DFT results

Within r2SCAN, trigonal NbV2O6 (P-31m) is found to have a density of 5.22 g cm⁻³, an E_coh of 6.39 eV atom⁻¹ and a N(EF) of 0.21 per eV per atom.
γ-manganese oxyhydroxide (P2_1/c) was studied in PBEsol+DMFT at 600 K, where its smaller of the magnetic-ion shares of the valence and conduction band edge states in DMFT, taken as 0 when no gap exists or a wide band sets it equals 67 % and its mean persistent Mn moment (DMFT) equals 3.9 Bohr magnetons.
Within r2SCAN, orthorhombic YPtGe (Imm2) is found to have a volume of 19.4 A^3/atom.
triclinic Ag3F8 (P-1) was studied in r2SCANh, where its calculated smallest direct gap equals 1.96 eV and its density equals 5.10 g cm⁻³.
HgC2H6 (Pnnm) was studied in r2SCAN+D4, where its net magnetization equals 0.00 μ_B/atom.
Within r2SCAN+D4, trigonal molybdenum sulfide selenide (P-3m1) is found to have a formation energy per atom of -0.86 eV atom⁻¹.
LuMg2TaO6 (R3) was studied in r2SCAN, where its volume equals 11.4 A^3/atom.
tetragonal MgCdSiS4 (I-4) was studied in HSE06, where its calculated smallest direct gap equals 3.87 eV.
Ta3C2N (R-3m) was studied in PBE, where its volume equals 11.0 A^3/atom.
Within r2SCAN, orthorhombic Y3FeO6 (Amm2) is found to have a density of 5.37 g cm⁻³, an energy above the lowest-energy combination of other phases of 26 meV per atom and an E_coh of 6.72 eV atom⁻¹.
δ1-lithium zinc phosphate was studied in r2SCAN, where its r2SCAN electronic dielectric constant equals 2.59.
Within r2SCAN, hexagonal Zr2HgC (P6_3/mmc) is found to have a density of 9.11 g cm⁻³, an E_coh of 5.57 eV atom⁻¹ and a N(EF) of 0.45 per eV per atom.
Within HSE06, rhombohedral ThZr2Te6 (R-3) is found to have a calculated electronic band gap of 0.67 eV.
Within r2SCAN+U fit to orders, monoclinic NiMn2Cl6 (P2/m) (transition: Curie) is found to have a θCW (fit to energies of magnetic configurations) of -21 K.
Within HSE06, monoclinic antimony telluroiodide (C2/m) is found to have a calculated smallest direct gap of 1.54 eV.
hexagonal Cs3Zr2I9 (P6_3/mmc) was studied in r2SCAN+rVV10, where its density equals 4.81 g cm⁻³, its energy above the lowest-energy combination of other phases equals -5 meV per atom and its E_coh equals 3.36 eV atom⁻¹.
cubic Ca3YH9 (Pm-3m) was studied in PBE, where its formation energy per atom equals -0.51 eV atom⁻¹.
Within r2SCAN, Ruddlesden-Popper Sr2ZrO4 (I4/mmm) is found to have a volume of 15.5 A^3/atom.
InSbS3 (Pnma) was studied in the RPA on formation and cohesion (on PBEsol's orbitals), where its RPA atomization energy per atom equals 3.13 eV atom⁻¹ and its RPA formation energy equals -0.51 eV atom⁻¹.
AcZn2GeSi (I4mm) was studied in LDA, where its density equals 7.93 g cm⁻³ and its N(EF) equals 0.37 per eV per atom.
Li2GeTeO6 (R3) was studied in PBE, where its density equals 4.71 g cm⁻³, its energy above the lowest-energy combination of other phases equals -21 meV per atom and its E_coh equals 4.38 eV atom⁻¹.
hexagonal NaC6 (P6_3/mmc) (compare: mixture) was studied in LDA against the same mixture, where its LDA energy relative to the mixture of competing phases equals -2 meV per atom.
triclinic La2CoSn4 (P-1) was studied in r2SCAN, where its maximum local magnetic moment equals 1.46 Bohr magnetons, its μ_0M_s equals 0.00 T, its magnitude of the spin polarization at the Fermi level equals 0.0 % and its energy of the lowest non-ferromagnetic order relative to the ferromagnetic state equals -49 meV per magnetic atom.
Within PBE, tetragonal HgMnCrF6 (P4_2/mmc) is found to have a density of 5.21 g cm⁻³, an energy above the lowest-energy combination of other phases of 149 meV per atom, an E_coh of 3.80 eV atom⁻¹ and a N(EF) of 0.32 per eV per atom.